{"formula": "beta-Ga2O3", "sg": "C2/m", "case": "Mn on Ga's site, octahedral Ga site, neutral, 4 unpaired electrons", "xc": "r2SCAN", "Mn–O distance (4th nearest O atom) [Å]": 2.04, "spring constant along the line from manganese to the 4th closest oxygen atom [eV/Å²]": 3.6, "Mn–O distance (5th nearest O atom) [Å]": 2.07, "spring constant along the line from manganese to the 5th closest oxygen atom [eV/Å²]": 3.7, "Mn–O distance (6th nearest O atom) [Å]": 2.21, "spring constant along the line from manganese to the 6th closest oxygen atom [eV/Å²]": 1.0}